When AlC₂Hf₄Sn (space group P-6m2) is calculated with PBEsol+SOC, the plasma energy ħω_p is 4.0 eV, the vF,rms is 0.59 ×10⁶ m/s, the sum of the spin-up and spin-down DOS at the Fermi energy is 0.29 per eV per atom, the electron-phonon coupling parameter λep is 0.25, the λtr is 0.26 and the phonon energy ħω where cumulative λtr(ω) reaches λtr/2 is 18 meV. When BCoMo (space group Pnma) is calculated with r2SCAN meta-GGA, the plasma energy ħω_p is 1.9 eV, the vF,rms is 0.26 ×10⁶ m/s, the ω_log is 31 meV, the root-mean-square phonon energy ħω_2 weighted by electron–phonon coupling is 37 meV, the λ⟨ω²⟩ is 160 meV² and the median phonon energy weighted by α²F(ω)/ω is 29 meV. We ran r2SCAN meta-GGA on Mo₄Ti (space group R-3m) and found that its plasma energy ħω_p is 5.7 eV, its vF,rms is 0.66 ×10⁶ m/s, its sum of the spin-up and spin-down DOS at the Fermi energy is 0.45 per eV per atom, its electron-phonon coupling parameter λep is 0.23, its λtr is 0.23 and its phonon energy ħω where cumulative λtr(ω) reaches λtr/2 is 25 meV. When β-Sn (space group I4₁/amd) is calculated with r2SCAN meta-GGA, the plasma energy ħω_p is 9.1 eV, the vF,rms is 1.40 ×10⁶ m/s, the ω_log is 8.7 meV, the root-mean-square phonon energy ħω_2 weighted by electron–phonon coupling is 10 meV, the λ⟨ω²⟩ is 82 meV² and the median phonon energy weighted by α²F(ω)/ω is 9.4 meV. When tetragonal C₂La (space group I4/mmm) is calculated with r2SCAN meta-GGA, the plasma energy ħω_p is 5.7 eV, the vF,rms is 0.81 ×10⁶ m/s, the sum of the spin-up and spin-down DOS at the Fermi energy is 0.33 per eV per atom, the electron-phonon coupling parameter λep is 0.48, the λtr is 0.51 and the phonon energy ħω where cumulative λtr(ω) reaches λtr/2 is 14 meV. We ran r2SCAN meta-GGA on RhPtSb2 (space group P-3m1) and found that its plasma energy ħω_p is 6.3 eV, its vF,rms is 0.83 ×10⁶ m/s, its sum of the spin-up and spin-down DOS at the Fermi energy is 0.44 per eV per atom, its electron-phonon coupling parameter λep is 0.70, its λtr is 0.71 and its phonon energy ħω where cumulative λtr(ω) reaches λtr/2 is 8.0 meV.